Calculated properties

With HISS, we obtain for the (110) surface of NaO3 (space group Imm2) (13.4 Å film) a calculated band gap of 0.00 eV.

Calculations on BaPbTaNbO6 (space group I4/mmm) with r2SCAN meta-GGA yield a density of states within about 0.4 eV of the Fermi level of 0.311 states/eV per atom and an energy of mixing from BaPbTa2O6 and BaPbNb2O6 in the P4/mmm structure of -7.602 meV/atom.